| Formula | System | Method | Remark | Result |
|---|---|---|---|---|
| β-Si3N4(0001) with surface densities of 6.0 nm⁻² for NH2 and 6.0 nm⁻² for NH | band of the N-H stretch of hydrogen-bonded NH2 bonded to two Si (2 modes per cell) at the reacting site after the step N-MoF5* + N2H4 → N-MoF4(NHNH2)* + HF (earlier: MoF6 binds at N-H and loses F as HF; one surface proton had also moved), 1.5 nm² cell | rev-vdW-DF2 | not checked against measurements; the product may have lower forms | per-cell infrared absorption intensity for light polarized normal to the surface 150 km/mol |
| α-cristobalite SiO2(101) with 4.9 single silanols per nm² | band of the rock of CH3 bonded to N (mixed with the C-C stretch of CH bonded to two C and Hf; the 2nd highest in wavenumber of 3 such; 3 modes per cell) at the reacting site after the step O-H* + HfCp(NMe2)3 → O-Hf(C5H5)(NMe2)2* + HNMe2, 1.6 nm² cell | DFT-PBEsol | not checked against measurements; the product may have lower forms; rough, from few k-points | IR band intensity per simulation cell (sum over both field directions parallel to the surface) 170 km/mol |
| 2×1-reconstructed (100) face of silicon with each row consisting of identically oriented OH–Si–Si–H dimers | band of the O-H stretch of OH bonded to Si (one mode per cell) at the reacting site after the step O-H* + HfCl4 → O-HfCl3* + HCl, 1.2 nm² cell | DFT-PBEsol | not checked against measurements; the product may have lower forms; rough, from few k-points | IR band intensity per simulation cell (sum over both field directions parallel to the surface) 28 km/mol |
| hydroxylated monoclinic HfO2(-111), with 2.3 terminal OH and 2.3 bridging OH per nm² | band of the rock of CH3 bonded to C (mixed with the twist of CH2 bonded to C and Zn; the higher in wavenumber of 2 such; one mode per cell) at the reacting site after the step O-H* + ZnEt2 → O-ZnEt* + C2H6, 1.3 nm² cell | r2SCAN+rVV10 | not checked against measurements; the product may have lower forms | per-cell infrared absorption intensity for light polarized normal to the surface 0.3 km/mol |
| bare Ru(0001) | band of the C-H stretch of CH3 bonded to N (the 2nd highest in wavenumber of 5 such; 4 modes per cell) at the reacting site after the step Hf(NMe2)4 → Hf(NMe2)3* + NMe2*, 1.0 nm² cell | r2SCAN+rVV10 | not checked against measurements; the product may have lower forms | per-cell infrared absorption intensity for light polarized normal to the surface 41 km/mol |